{"formula": "InGaZnO₄ (amorphous, low density, 4.75 g/cm³)", "case": "Ga atom (neighbours O at 1.82, 1.83 and 1.88 Å; nearest metal In at 3.12 Å; 1.8 Å from the defect) with the most spin in its sphere at an O vacancy holding one H (charge 0; as H on metal; the missing O was bonded to 2 In and 1 Ga; nearest metals Ga at 1.8 Å, In at 2.2 Å, In at 2.4 Å, Ga at 3.3 Å and Zn at 3.3 Å)", "xc": "r2SCAN meta-GGA", "remark": "not checked against measurements; a learned potential made the glass; it may ionize in a larger cell; this method's Ga and In couplings were 30 to 70% too small in two measured radicals; the isotropic part lacks core polarization; this form is never the stable one in HSE06", "⁶⁹Ga Fermi-contact hyperfine constant [MHz]": 2199, "principal value of A(⁶⁹Ga) with the smallest magnitude [MHz]": 2147, "intermediate-magnitude principal value of the ⁶⁹Ga hyperfine tensor [MHz]": 2149, "principal value of A(⁶⁹Ga) with the largest magnitude [MHz]": 2302}
{"formula": "amorphous Ga2O3", "case": "Ga atom (neighbours O at 1.87, 1.87, 1.89 and 1.92 Å; nearest metal Ga at 2.90 Å; 3.04 Å from the defect) at an O vacancy holding one H (charge 0; as H on metal; the missing O was bonded to 3 Ga; nearest metals Ga at 1.9 Å, Ga at 2.0 Å, Ga at 3.0 Å, Ga at 3.0 Å and Ga at 3.0 Å)", "xc": "LAK on r²SCAN geometries", "remark": "not checked against measurements; a learned potential made the glass; the isotropic part lacks core polarization; this form is never the stable one in HSE06", "⁶⁹Ga Fermi-contact hyperfine constant [MHz]": 27.0, "principal value of A(⁶⁹Ga) with the smallest magnitude [MHz]": 24.9, "intermediate-magnitude principal value of the ⁶⁹Ga hyperfine tensor [MHz]": 26.5, "principal value of A(⁶⁹Ga) with the largest magnitude [MHz]": 29.7}
{"formula": "amorphous Ga-Zn oxide (Ga:Zn = 5:1)", "case": "Ga atom (neighbours O at 1.81, 1.86, 1.88 and 1.93 Å; nearest metal Zn at 2.93 Å; 4.47 Å from the defect) at an O vacancy (charge +1; the missing O was bonded to 3 Ga; nearest metals Ga at 1.9 Å, Ga at 2.1 Å, Ga at 2.2 Å, Zn at 2.9 Å and Ga at 3.0 Å)", "xc": "LAK on r²SCAN geometries", "remark": "not checked against measurements; a learned potential made the glass; it may ionize in a larger cell; the isotropic part lacks core polarization; this form is never the stable one in HSE06", "⁶⁹Ga Fermi-contact hyperfine constant [MHz]": 149, "principal value of A(⁶⁹Ga) with the smallest magnitude [MHz]": 145, "intermediate-magnitude principal value of the ⁶⁹Ga hyperfine tensor [MHz]": 145, "principal value of A(⁶⁹Ga) with the largest magnitude [MHz]": 157}